{"formula": "amorphous Ga-Zn oxide (Ga:Zn = 1:2)", "case": "Zn atom (bonded to 4 O; 3.82 Å from the defect) at an O vacancy holding two H (charge 0; as two H on metals; the missing O was bonded to 1 Ga and 3 Zn; nearest metals Zn at 2.0 Å, Ga at 2.2 Å, Zn at 2.3 Å, Zn at 2.3 Å and Ga at 3.3 Å)", "xc": "HSE06 on r2SCAN geometries", "remark": "such values missed their lab check; a learned potential made the glass", "⁶⁷Zn NQCC (C_Q) [MHz]": -17.4}
{"formula": "amorphous Ga-Zn oxide (Ga:Zn = 1:5)", "case": "Zn atom (bonded to 4 O; to 3 O without the defect; 2.45 Å from the defect) at interstitial H (charge -1; as a hydroxyl; nearest metals Zn at 2.3 Å, Zn at 2.4 Å, Zn at 2.5 Å, Ga at 2.5 Å and Zn at 2.7 Å)", "xc": "HSE06 on r2SCAN geometries", "remark": "such values missed their lab check; a learned potential made the glass; metals trap two of the electrons, and in HSE06 such forms are almost never as stable as charge +1; includes a lasting rearrangement of the glass", "⁶⁷Zn NQCC (C_Q) [MHz]": 40.7}
{"formula": "amorphous indium zinc oxide with an atomic In:Zn ratio of 1:3", "case": "Zn atom (bonded to 4 O; 3.96 Å from the defect) at an O vacancy (charge +2; the missing O was bonded to 2 In and 1 Zn; nearest metals In at 2.4 Å, In at 2.4 Å, Zn at 2.7 Å, Zn at 3.0 Å and Zn at 3.4 Å)", "xc": "r²SCAN", "remark": "such values missed their lab check; a learned potential made the glass", "⁶⁷Zn NQCC (C_Q) [MHz]": -21.2, "EFG tensor asymmetry": 0.49}
{"formula": "amorphous mixed oxide of indium, gallium and zinc in the atomic proportions 1:3:6", "case": "Zn atom (bonded to 4 O; 3.37 Å from the defect) at an O vacancy (charge 0; the missing O was bonded to 1 Ga and 2 Zn; nearest metals Zn at 1.3 Å, Ga at 1.6 Å, Ga at 2.8 Å, Zn at 2.9 Å and Zn at 3.4 Å)", "xc": "r²SCAN", "remark": "such values missed their lab check; a learned potential made the glass", "⁶⁷Zn NQCC (C_Q) [MHz]": 18.0, "EFG tensor asymmetry": 0.73}
{"formula": "amorphous mixed oxide of indium, gallium and zinc in the atomic proportions 2:1:3", "case": "Zn atom (bonded to 4 O; 2.51 Å from the defect) at interstitial H (charge -1; as H on metal; nearest metals In at 1.8 Å, Ga at 1.9 Å, Zn at 2.5 Å, Zn at 3.2 Å and In at 3.3 Å)", "xc": "LAK on r2SCAN geometries", "remark": "such values missed their lab check; a learned potential made the glass; usually not the lowest form at this charge; includes a lasting rearrangement of the glass", "⁶⁷Zn NQCC (C_Q) [MHz]": 22.8}
{"formula": "amorphous In-Zn oxide (In:Zn = 1:5)", "case": "Zn atom (bonded to 4 O at 1.96 to 2.06 Å), defect-free, quenched sample 6", "xc": "r2SCAN with semicore states", "remark": "such values missed their lab check; a learned potential made the glass", "⁶⁷Zn NQCC (C_Q) [MHz]": 21.0}
{"formula": "amorphous mixed oxide of indium, gallium and zinc in the atomic proportions 1:1:2", "case": "Zn atom (bonded to 4 O; 2.40 Å from the defect) at interstitial H (charge -1; as a hydroxyl; nearest metals Zn at 2.4 Å, Zn at 2.5 Å, Zn at 2.5 Å, Ga at 2.5 Å and Zn at 2.9 Å)", "xc": "r²SCAN", "remark": "such values missed their lab check; a learned potential made the glass; it may ionize in a larger cell; metals trap two of the electrons, and in HSE06 such forms are almost never as stable as charge +1", "⁶⁷Zn NQCC (C_Q) [MHz]": -17.8, "EFG tensor asymmetry": 0.75}
{"formula": "amorphous indium zinc oxide with an atomic In:Zn ratio of 1:1", "case": "Zn atom (bonded to 4 O; 3.30 Å from the defect) at interstitial H (charge -1; as H on metal; nearest metals Zn at 1.6 Å, In at 1.9 Å, Zn at 2.2 Å, In at 3.2 Å and In at 3.2 Å)", "xc": "LAK on r2SCAN geometries", "remark": "such values missed their lab check; a learned potential made the glass; usually not the lowest form at this charge", "⁶⁷Zn NQCC (C_Q) [MHz]": 7.8}
{"formula": "amorphous In-Zn oxide (In:Zn = 1:2)", "case": "Zn atom (bonded to 4 O; 2.88 Å from the defect) at interstitial H (charge +1; as a hydroxyl; nearest metals Zn at 2.4 Å, Zn at 2.4 Å, Zn at 2.5 Å, Zn at 2.6 Å and In at 2.6 Å)", "xc": "r²SCAN", "remark": "such values missed their lab check; a learned potential made the glass", "⁶⁷Zn NQCC (C_Q) [MHz]": 26.4, "EFG tensor asymmetry": 0.22}
{"formula": "amorphous InGaZnO4", "case": "Zn atom (bonded to 4 O; 3.87 Å from the defect) at an O vacancy with one H 2.3 Å away (charge -1; as H on metal; the missing O was bonded to 1 In and 2 Ga; the metals nearest to the vacant site are Ga at 1.5 Å, Zn at 1.6 Å, Zn at 2.3 Å, Ga at 2.5 Å and Ga at 3.0 Å)", "xc": "HSE06 on r2SCAN geometries", "remark": "such values missed their lab check; a learned potential made the glass; metals trap two of the electrons, and in HSE06 such forms are almost never as stable as charge +1; the sign means little, as η is near 1", "⁶⁷Zn NQCC (C_Q) [MHz]": 20.1}
{"formula": "amorphous mixed oxide of indium, gallium and zinc in the atomic proportions 1:2:1", "case": "Zn atom (bonded to 4 O; 2.31 Å from the defect) at an O vacancy (charge +2; the missing O was bonded to 1 In, 1 Ga and 1 Zn; nearest metals In at 2.1 Å, Zn at 2.3 Å, Ga at 2.6 Å, Ga at 3.7 Å and Ga at 3.9 Å)", "xc": "HSE06 on r2SCAN geometries", "remark": "such values missed their lab check; a learned potential made the glass; the sign means little, as η is near 1", "⁶⁷Zn NQCC (C_Q) [MHz]": -38.5}
{"formula": "amorphous gallium zinc oxide with an atomic Ga:Zn ratio of 1:1", "case": "Zn atom (neighbours O at 1.88, 1.93, 2.01 and 2.25 Å; nearest metal Ga at 2.84 Å; 2.48 Å from the defect) at interstitial H (charge +1; as a hydroxyl; nearest metals Ga at 2.3 Å, Zn at 2.4 Å, Zn at 2.5 Å, Ga at 2.7 Å and Ga at 2.8 Å)", "xc": "HSE06 on r2SCAN geometries", "remark": "such values missed their lab check; a learned potential made the glass", "⁶⁷Zn NQCC (C_Q) [MHz]": -39.1, "EFG tensor asymmetry": 0.68}